Simulation summary

GeSc2Se2Te2 (I-4m2), +0.75% [100] uniaxial strain; PET-OMAD-S (machine-learned potential); energy difference ΔE with respect to the unstrained lattice 0.590 meV/atom; axial stress under uniaxial loading (tensile positive) 0.984 GPa
bcc Fe (Im-3m); RPBE; bulk modulus B0 168 GPa; vs experiment: bulk modulus 168 GPa (α, 300 K)
TiO2 (Pnma), +1% biaxial strain in the (010) plane; GFN1-xTB (tight binding) (remark: doubtful: it relaxed to a cell whose proportions differ from the given one's by over 8%); energy difference ΔE with respect to the unstrained lattice 1.208 meV/atom; mean in-plane normal stress in the tension-positive convention 1.390 GPa
orthorhombic zinc tin nitride (Pna21); PBEsol; computed electronic band gap 0.15 eV
NbWTi2O8 (Immm); PBEsol; formation enthalpy -2.70 eV atom⁻¹
Sr2HfRuO6 (P4/mcc); LAK; near-Fermi-level density of states (DOS, window half-width ≈ 0.4 eV) 0.438 states/eV per atom
PbSnI6, 2D slab, +2.4% equibiaxial in-plane strain; HSE06+D3(BJ); computed electronic band gap 1.78 eV
K4ZnP2 (R-3m), (0001) biaxial strain, ε = +1%; r2SCAN; energy difference ΔE with respect to the unstrained lattice 0.900 meV/atom; mean in-plane normal stress in the tension-positive convention 0.408 GPa
Ni4Nb4Ge7 (I4/mmm); PBE; formation enthalpy -0.37 eV atom⁻¹
ZnGeTi2O6 (R3), (0001) biaxial strain, ε = -3%; r2SCAN; effective mass of electrons 1.70 m_e
PbGa (R-3m); optB86b-vdW; formation enthalpy 0.10 eV atom⁻¹
PdAu (R-3m); PBEsol; avg. Fermi velocity vF 5.069 10⁵ m/s